Simulation summary

compound & system & theory & remark & result \\
\hline
bare TiN(100) slab & reaction Ru(EtCp)2 → C14H17Ru* + H* (by C-H scission, on the surface's metal atoms; Ru(EtCp)2 = bis(ethylcyclopentadienyl)ruthenium) at a full inhibitor layer of acetic acid (bound by AcOH → C2H3O2* + ½ H2; 5.6 per nm²), lateral cell area: 1.78 nm² & optB88-vdW//r2SCAN+rVV10 & not checked against measurements; from a constrained structure, not a true saddle & apparent barrier (transition state vs. separated reactants) 2.50 eV; reaction barrier from the adsorbed state 3.26 eV; inhibitor-induced shift in transition-state energy (inhibited minus uninhibited surface, each at its best site) 2.28 eV \\
bare Cu(111) slab & reaction Hf(NEtMe)4 → C12H31HfN4* + H* (by C-H scission; Hf(NEtMe)4 = tetrakis(ethylmethylamido)hafnium) at a full inhibitor layer of 3-hexyne (bound by hexyne → C6H9* + ½ H2; 2.7 per nm²), less one molecule per cell,, lateral cell area: 1.48 nm² & optB88-vdW//r2SCAN+rVV10 & not checked against measurements; the inhibitors move aside, over an unknown barrier & apparent barrier (transition state vs. separated reactants) 0.04 eV; reaction barrier from the adsorbed state 1.35 eV; inhibitor-induced shift in transition-state energy (inhibited minus uninhibited surface, each at its best site) 0.96 eV \\
bare Ru(0001) slab & reaction [C2H5O]* + Ru(chd)(CO)3 → [C2H5O]Ru(chd)(CO)2* + CO (Ru(chd)(CO)3 = tricarbonyl(1,3-cyclohexadiene)ruthenium) at a full inhibitor layer of ethanol (bound by EtOH → C2H5O* + ½ H2; 5.7 per nm²), lateral cell area: 1.57 nm² & rev-vdW-DF2//r2SCAN+rVV10 & not checked against measurements; the top may be a constrained point on the way into the layer & apparent barrier (transition state vs. separated reactants) 2.23 eV \\
amorphous SiO2 surface bearing 4.1 OH groups per nm² & reaction O-H* + Hf(MeCp)2Me(OMe) → O-Hf(MeCp)2Me* + MeOH (Hf(MeCp)2Me(OMe) = methoxo(methyl)bis(methylcyclopentadienyl)hafnium) at a full inhibitor layer of butylphosphonic acid (bound by BuPO3H2 + OH* → PC4H10O3* + H2O; 3.4 per nm²), less one molecule per cell,, lateral cell area: 1.45 nm² & r2SCAN+rVV10 & not checked against measurements; a spectator ligand has slipped on or left its metal; from a constrained structure, not a true saddle; one patch of a glass that a learned potential made; the slab has a lower form & apparent barrier (transition state vs. separated reactants) 0.54 eV; reaction barrier from the adsorbed state 1.39 eV; inhibitor-induced shift in transition-state energy (inhibited minus uninhibited surface, each at its best site) 1.35 eV \\